HSE06 (partly with r2SCAN force constants) + T-matrix and Boltzmann transport run on 3C-silicon carbide (F-43m, no. 216), interstitial cobalt (Co_i), q = -1, n_def = 1 × 10²⁰ cm⁻³, no scattering by free carriers (remark: the same calculation in r2SCAN missed its lab check on dopants that give free carriers; the defect's scattering is probably a little low; may not be converged in the phonon mesh) finished: lattice thermal conductivity at 300 K (free paths limited by boundaries to 20 nm) = 31.6 W/(m K), lattice thermal conductivity at 300 K (free paths limited by boundaries to 100 nm) = 70.7 W/(m K), lattice thermal conductivity at 300 K (free paths limited by boundaries to 1000 nm) = 118 W/(m K)